Simulation summary

hydrogen at a Σ3 (112)[1-10] symmetrical tilt grain boundary in face-centered cubic aluminum, interstitial segregant, 1.28 atoms/nm² of boundary | r2SCAN meta-GGA (remark: the solute changed the boundary's structure) | shortest H-Al distance 1.82 Å | expansion normal to the boundary, relative to the clean one -0.10 Å